Computed values

Compound	Symmetry	System	Theory	Remark	Result
cubic KNaO	F-43m, no. 216	at 5 GPa	PET-OMAD-S (machine-learned potential)	-	volume per atom 16.2 A^3/atom
orthorhombic SnSi2Ge3	Imm2, no. 44	+1% uniaxial strain along [001]	SevenNet-0 (machine-learned potential)	-	lowest optical-branch frequency at the BZ center (negative for an imaginary mode) 67.33 cm^-1
rhombohedral Li2NbOsO6	R3, no. 146	-1.2% biaxial strain in the (0001) plane	DFT (LDA)	-	length of lattice vector a 5.006 Å; cell parameter along the c axis 13.63 Å; density ρ 6.620 g/cc; mean nearest-neighbour (NN) spacing 1.927 Å; shortest bond length from Li to its first coordination sphere 1.969 Å; maximum first-shell Li–neighbour separation r_max 1.975 Å
WSn2	P6222	-	DFT-PBEsol	-	density ρ 12.16 g/cc; mean nearest-neighbour (NN) spacing 2.890 Å; length of lattice vector a 5.175 Å; cell parameter along the c axis 7.442 Å; ⟨d⟩ from the Sn site to its 10 NNs 2.952 Å
trigonal ordered Sn0.5Si0.125Ge0.375	P3m1, no. 156	-	LAK	-	density of states N(E) averaged over approximately E_F ± 0.2 eV 0.073 states/eV per atom
hexagonal Ti6GaPb	P-6m2, no. 187	+3% uniaxial strain along [11-20], other dimensions held	DFT-PBEsol	doubtful	density of states N(E) averaged over approximately E_F ± 0.2 eV 0.968 states/eV per atom
monoclinic PdZnP4	Pc, no. 7	-	DFT-PBEsol	-	calculated bandgap 0.48 eV
monoclinic Au10SnBi	C2, no. 5	+1.6% uniaxial strain along [100]	MACE-MPA-0 (machine-learned potential)	-	volume per atom 19.5 A^3/atom